shorted metal-ferroelectric-metal structure of Pca2_1 Hf0.5Zr0.5O2(001) with Mo(110) as top and bottom electrodes, 8 cation planes thick, ordered alloy, bcc Mo strained to fit the film, abrupt single-domain model, polarization counted from cubic fluorite, with Al in place of all the outermost cations and 1/2 O removed for each outermost cation at its top interface, polarized away from the top interface, at the interface that the polarization points toward by r2SCAN+rVV10 (remark: not checked against measurements; the film reconstructed here) => areal density of O(film)–Mo(electrode) contacts 12.6 per nm², minimum distance between O in the film and Mo in the electrode 2.08 Å, average O(film)–Mo(electrode) contact distance 2.18 Å, areal density of Zr(film)–Mo(electrode) contacts 13.9 per nm², minimum distance between Zr in the film and Mo in the electrode 2.80 Å, average Zr(film)–Mo(electrode) contact distance 3.19 Å
m-ZrO2, molybdenum interstitial defect by DD-RSH-CAM => nearest-neighbour Mo–O distance, charge state 0 2.11 Å
wurtzite Al0.75Sc0.25N with Zn on 6.25% of the cation sites and compensating vacancies on 2.08% of the N sites, zero stress, one Al33Sc12Zn3N47 SQS supercell, best unconstrained minimum-energy path found for switching 48 f.u. by r²SCAN (remark: not checked against measurements) => ferroelectric switching energy barrier 72.9 meV per formula unit
bare (001) surface of C54-TiSi2, surface Si atom (bonded to H, 2 Si and 4 Ti; 0.1 Å above the adsorbate-free surface's top heavy atom) beside reacted SiH2(NHtBu)2 (split into C8H21N2Si (on Si and Ti) and H (on Si)), coverage = 0.64/nm2 by RPBE ΔSCF on r2SCAN+rVV10 geometries (remark: its lab check passed, but had no case like this; the thin slab distorts; the surface is metastable, as it has a lower form; other products may be lower) => EB(Si 2p3/2) (EF = 0, calibrated to one experimental line) 99.37 eV, ΔBE(Si 2p3/2) vs. the substrate peak 0.29 eV
otherwise H-terminated Si(001)-(2×1), reaction AsH2* + H* → AsH* + H2(g) (elimination from an adsorbed fragment; the group's H leaves with the other site's H, and its As atom bonds to that site) at the two atoms of one dimer (Si-AsH2 and Si-H), surface cell area 2.36 nm² by transition-state theory on RPBE//r2SCAN+rVV10 (remark: not checked against measurements; a structure isn't fully relaxed) => log10 k (k in s⁻¹) at 400 °C -2.2, log10 k (k in s⁻¹) at 600 °C 1.8, log10 k (k in s⁻¹) at 800 °C 4.2, log10 k (k in s⁻¹) at 1000 °C 5.9
W segregated to the coincidence interface between Ru(0001) and Ta-terminated TaN(0001) in the WC structure, Γ = 1/1.01 atoms/nm², 16:13 interface supercell, twisted by 13.9°, TaN lattice strained 2.2% and 2.2% by PBEsol (remark: not checked against measurements; an idealized interface, with no sites tried inside the TaN) => energy change on moving the solute from a substitutional site in bulk Ru to the most stable segregation site -0.13 eV
am-Al2O3 with a surface OH concentration of 7.2 per nm², surface Al atom (bonded to 4 O, and to N of the adsorbate; 1.7 Å below the adsorbate-free surface's top heavy atom) beside intact adsorbed SiMe2(NMe2)2, coverage = 0.90/nm2 by HSE06 ΔSCF on r2SCAN+rVV10 geometries (remark: its lab check passed, but had no case like this; one small patch, and a learned potential made the glass; the surface is metastable, as it has a lower form) => ΔBE(Al 2p3/2) vs. the substrate peak 0.80 eV
acetic acid adsorbed on bare AlN(10-10), coverage 1.08 per nm², reacted: split into C2H3O2 (on Al) and H (on N), 1 O-H bond opened by rev-vdW-DF2//r2SCAN+rVV10 (remark: not checked against measurements; other products may be lower) => E_ads for reactive adsorption from the gas phase (negative if exothermic) -4.39 eV